Simulation summary

Q: What does HSE06 give for Rb$_3$LiAg$_2$Si$_3$Te$_9$ in P2$_1$3?
A: The calculated band gap E$_g$ is 2.2 eV.

Q: What does r2SCAN+rVV10 give for CsFe$_3$Te$_3$ in P$\bar{3}$?
A: The ρ is 5.85 g cm⁻³, the energy relative to the most stable decomposition products is 71 meV atom⁻¹ and the cohesion energy is 3.67 eV/atom.

Q: What does PBEsol give for La$_8$Mg in I4/mmm?
A: The magnetization M is 0.0 Bohr magnetons per atom.

Task: estimate the r2SCAN result for the (151) surface of TiAl9 in Cmmm.
Answer: surface energy per unit area 1.0 J m-2

In the lab, (SF3)(BF4) (phase not stated) shows a formation enthalpy of -2025 kJ/mol (298 K).
Q: What does HSE06+D3 give for (SF3)(BF4) in Cc?
A: The ΔH$_f$ is -2.3 eV/atom.

Q: What does r2SCAN give for LaSiAsPH in Pca2$_1$ (temperature: 300)?
A: The phonon thermal conductivity along the c axis at 300 K from r2SCAN Boltzmann transport calculations is 10.11 W/m-K.

Q: What does r2SCAN, from the Fermi surface give for ThRu$_2$B$_2$ in Fddd?
A: The mean intraband plasma frequency is 3.44 eV.

Task: estimate the r2SCAN result for Li$_3$Pd$_4$Be$_{16}$Al in R3m.
Answer: r2SCAN electron-phonon resistivity at 300 K in the lowest-resistivity direction, including any SOC correction 25.77 μΩ·cm

Task: estimate the r2SCAN+rVV10 result for Fe2Se3S in Pc (metal: Al).
Answer: reduction limit V$_{red}$ (vs. Al) 0.79 V and Al capacity of the first reduction step 141 mAh/g

Q: What does HSE06 with spin-orbit coupling where it matters give for Nb$_2$OTe$_4$Cl$_{10}$ in P$\bar{1}$?
A: The CBM effective mass is 1.62 mₑ.

Task: estimate the Boltzmann equation in r2SCAN result for Mg$_5$CdS$_6$ in C2/m.
Answer: ratio of largest to smallest principal lattice thermal conductivity at 300 K from the phonon Boltzmann equation at the r²SCAN level 1.16, 300 K lattice thermal conductivity (LTC) in the lowest-κ direction from r2SCAN Boltzmann transport calculations 4.18 W/m-K, mean ratio of phonon line width to phonon frequency at 300 K (DFT-BTE, r2SCAN) 2.38 % and Tr(κ$_L$)/3 (r2SCAN, T = 300 K) 4.4 W/m-K

Q: What does r2SCAN give for BMoO3 in R-3c, #167 (temperature: 300) (remark: without scattering by spins)?
A: The LTC in the direction of easiest heat flow at 300 K from the phonon Boltzmann equation at the r2SCAN level is 34.18 W/m-K, the isotopically pure average lattice thermal conductivity at 300 K (r2SCAN, BTE) is 35.42 W/m-K, the lattice thermal conductivity along the a axis at 300 K from the Boltzmann transport equation with r2SCAN is 34.18 W/m-K, the component of the lattice thermal conductivity tensor along b at 300 K (DFT-r2SCAN, BTE) is 34.18 W/m-K and the phonon thermal conductivity along the c axis at 300 K from r2SCAN Boltzmann transport calculations is 30.62 W/m-K.

Q: What does HSE06 give for Mg$_2$NbO$_2$F$_3$ in Pmn2$_1$?
A: The calculated minimum direct band gap is 2.42 eV.

Q: What does r2SCAN give for NbWC2 in P-6m2 (remark: the magnetic order is undecided)?
A: The magnetization M is 0.1 Bohr magnetons per atom.

Q: What does strained cells' stresses (r2SCAN) give for LiZrNiIn in F$\bar{4}$3m (temperature: 600, bands: hse06, carriers: holes, doping: 19)?
A: The longitudinal elastic stiffness given to AMSET is 212 GPa.

Q: What does r2SCAN give for a (11$\bar{2}$)-oriented surface of Hf$_5$ZrN$_4$ in C2/m?
A: The surface energy per unit area is 1.7 J m-2.

Task: estimate the r2SCAN, harmonic result for BeB2O4 in R-3.
Answer: lowest zone-center optical phonon frequency from r2SCAN (imaginary modes shown as negative) 215 cm^-1, highest Γ-point phonon frequency without LO-TO splitting (r2SCAN) 1200 cm^-1, minimum r2SCAN phonon frequency at cell-doubling zone-boundary points (negative if imaginary) 133 cm^-1, largest imaginary phonon frequency (r2SCAN, given as negative, 0 if none) 0 cm^-1, maximum phonon frequency (r2SCAN) 1278 cm^-1 and average phonon frequency ⟨ω⟩ calculated with r2SCAN 704 cm^-1

Q: What does r2SCAN give for Lu$_3$ZrN$_4$ in P6$_3$/mmc?
A: The Fermi velocity (RMS average) is 1.33 10⁵ m/s, the ω$_p$ (E ∥ a) is 0.47 eV, the plasma frequency along the b axis is 0.47 eV and the ħω_p,c is 0.38 eV.

Q: What does PBEsol give for Ni$_3$ZnAlGe$_5$ in Immm?
A: The magnetization M is 0.0 Bohr magnetons per atom.

Task: estimate the Boltzmann equation in the hybrid HSE06 result for FeAl$_3$O$_6$ in R3 (temperature: 300).
Answer: HSE06-BTE average phonon linewidth normalized by frequency at 300 K 1.06 % and HSE06 BTE fraction of phonon thermal conductivity arising from intermode tunneling at 300 K 2.66 %

Q: What does r2SCAN+U give for WMoO$_6$ in Fm$\bar{3}$m?
A: The volume is 14 Å^3/atom.

Task: estimate the r2SCAN result for LiVS$_2$ in C2/m.
Answer: ΔH$_f$ -1.4 eV/atom

Measurements on PtI2 (P21/c) find a density of 7.65 g/cm³. Measurements on PtI2 (phase not stated) find a cohesive energy of 2.87 eV per atom (heats of formation).
Q: What does r2SCAN give for PtI$_2$ in Pmna?
A: The ρ is 6.44 g cm⁻³, the energy relative to the most stable decomposition products is 50 meV atom⁻¹ and the cohesion energy is 2.89 eV/atom.

Task: estimate the Boltzmann equation in r2SCAN+U result for CaCu$_3$O$_4$ in Pm$\bar{3}$n (temperature: 300, grain: 50) (remark: without scattering by spins).
Answer: Tr(κ$_{ph}$)/3 at 300 K from the phonon Boltzmann equation at the r2SCAN+U level 17.35 W/m-K, smallest principal value of the lattice thermal conductivity tensor at 300 K from the Boltzmann transport equation with r²SCAN+U 17.35 W/m-K, r2SCAN+U Boltzmann-transport phonon thermal conductivity anisotropy factor (highest/lowest direction) at T = 300 K 1.00 and mean phonon thermal conductivity κ$_{ph}$ at 300 K and 50 nm grain size calculated using r2SCAN with a Hubbard U correction 8.8 W/m-K

Q: What does strained cells' stresses (r2SCAN+rVV10) give for In$_2$Al$_2$GeTe$_4$ in C2 (temperature: 600, carriers: electrons, doping: 19)?
A: The longitudinal elastic stiffness given to AMSET is 62 GPa.

Q: What does r2SCAN+U give for Pb$_2$NiO$_4$ in P4$_1$22?
A: The largest atomic magnetic moment is 1.70 Bohr magnetons, the saturation magnetization is 0.00 T and the E(lowest non-FM order) − E(FM) is -2.1 meV per magnetic atom.

Task: estimate the r2SCAN result for CaMgPtO$_4$ in Pnma.
Answer: magnetization M 0.0 Bohr magnetons per atom

Task: estimate the r2SCAN result for LuAuSi in F$\bar{4}$3m.
Answer: K$_0$ 108 GPa

Task: estimate the r2SCAN+rVV10 result for Rb$_{12}$Th$_6$Se$_{19}$ in Cm.
Answer: magnetization M 0.0 Bohr magnetons per atom

Task: estimate the r2SCAN result for HgHfF$_6$ in R$\bar{3}$.
Answer: magnetization M 0.0 Bohr magnetons per atom

Task: estimate the PBEsol result for CaTm$_5$MgS$_8$ in Immm.
Answer: shear elastic modulus 53 GPa and modulus of elasticity in tension 132 GPa

Task: estimate the r2SCAN+U result for BaSrMn$_2$O$_6$ in Fm$\bar{3}$m.
Answer: shear elastic modulus 124 GPa and modulus of elasticity in tension 302 GPa